Calculated properties

| Compound | Symmetry | measured | Theory | Result |
|---|---|---|---|---|
| Hg4CdTe5 | I-4m2, No. 119 | Hg0.8Cd0.2Te (alloy, F-43m): Young's modulus = 48.1 GPa (single crystal, (111) face, Bridgman-grown) | PBEsol | shear modulus (VRH average) 13.98 GPa; Hill Young's modulus E_H 37.73 GPa; elastic stiffness coefficient c11 65.43 GPa; elastic stiffness coefficient c12 24.47 GPa; elastic stiffness coefficient c13 36.25 GPa; elastic stiffness coefficient c33 51.16 GPa |
| AlHg2CuSe4 | I-4, No. 82 | - | LDA | shear modulus (VRH average) 21.74 GPa; Hill Young's modulus E_H 58.75 GPa; elastic stiffness coefficient c11 84.25 GPa; elastic stiffness coefficient c12 57.83 GPa; elastic stiffness coefficient c13 57.16 GPa; elastic stiffness coefficient c33 80.89 GPa |
| Ba2SbAsO6 | Fm-3m, No. 225 | - | MACE-MPA-0+D3(BJ) (machine-learned potential) | shear modulus (VRH average) 58.49 GPa; Hill Young's modulus E_H 152.2 GPa; highest Γ-point phonon frequency of the simulation cell 394.0 cm-1; isotropic Poisson ratio (VRH) 0.301; v_L (polycrystal) 5.620 km s⁻¹; polycrystalline transverse sound velocity 2.998 km s⁻¹ |
| Ag2MgGeS4 | I-42m, No. 121 | - | LDA | shear modulus (VRH average) 16.02 GPa; Hill Young's modulus E_H 44.66 GPa; elastic stiffness coefficient c11 81.12 GPa; elastic stiffness coefficient c12 64.62 GPa; elastic stiffness coefficient c13 63.18 GPa |